Formula & Symmetry & Case & Theory & Remark & Calculated band gap E$_g$ [eV] \\
\hline
Ti$_2$Al (10$\bar{1}$0) surface & P$\bar{6}$2m, No. 189 & t$_{film}$ = 8.7 Å & DFT-PBEsol & - & 0.00 \\
RhPdZnGa (110) surface & P4mm, No. 99 & t$_{film}$ = 8.6 Å & DFT (LDA) & - & 0.00 \\
Fe3Si4 & C2/m & (001) surface, 13.3 Å film & DFT-r2SCAN & - & 0.00 \\
Sr$_4$Mg$_3$Ag (110) surface & P4/mmm, No. 123 & t$_{film}$ = 14.3 Å & HISS & - & 0.00 \\
CdHg3S2Te2 & R3m & (11-20) surface, 6.6 Å film & HISS & - & 1.95 \\
CsScS$_2$ & R3m, No. 160 & - & HISS & - & 3.22 \\
Al5PAsSb3 & R3m & - & DFT-HSE06 & - & 1.03 \\
Sc$_3$Rh$_2$In$_3$ & P$\bar{6}$2m, No. 189 & - & HISS & - & 0.00 \\
ordered Ta$_{0.2}$Nb$_{0.8}$Ru & P4/m, No. 83 & - & HISS & - & 0.00 \\
NiCu2Al & R3m & (11-20) surface, 7.9 Å film & HISS & - & 0.00 \\
Y2ZnIn & P4/mmm & (110) surface, 5.1 Å film & DFT-HSE06 & - & 0.00 \\
Zr2TiGa2 & P4/mbm & (101) surface, 8.3 Å film & DFT-HSE06 & - & 0.00 \\
TaNb$_8$ & - & thin (100)-oriented layer, approx. thickness 10 Å, Hf instead of the outermost Nb & DFT-HSE06 & - & 0.00 \\
Li$_3$Ba$_2$TaN$_4$ & C2/c, No. 15 & - & GW (G0W0 from PBEsol) & - & 3.23 \\
AlBiS$_2$ (110) surface & P2/c, No. 13 & t$_{film}$ = 9.6 Å & DFT-r2SCAN & - & 0.78 \\
K$_2$PdCdHgCl$_8$ & Cm, No. 8 & - & GW (G0W0 from r²SCAN) & - & 4.28 \\
ordered CaY$_2$Al$_{0.5}$Ga$_{0.5}$O & I4/mmm, No. 139 & - & DFT (LDA) & - & 0.00 \\
PtAg & - & thin (10$\bar{1}$1)-oriented layer, film thickness ca. 9 Å, Miller–Bravais indices {20-21} in the hexagonal parent, Zn substitution at the outermost Ag positions & DFT-HSE06 & - & 0.00 \\
CaMgAu$_2$ (110) surface & P4/mmm, No. 123 & t$_{film}$ = 12.1 Å & DFT-HSE06 & - & 0.00 \\
Sc5Au4In & P4/mmm & (110) surface, 9.5 Å film & DFT-PBEsol & - & 0.00 \\
YPt$_2$In & P2$_1$/m, No. 11 & - & MS-B86bl & - & 0.00 \\
Rb2VCl3F & Immm & (100) surface, 6.3 Å film & DFT-HSE06 & not the ground state & 2.47 \\
Rb$_2$TaCl$_6$ (111) surface & Fm$\bar{3}$m, No. 225 & t$_{film}$ = 17.2 Å & DFT-r2SCAN & - & 0.00 \\
Mg$_6$PtGa$_2$ (10$\bar{1}$0) surface & P$\bar{6}$2m, No. 189 & t$_{film}$ = 13.4 Å & DFT-r2SCAN & - & 0.00 \\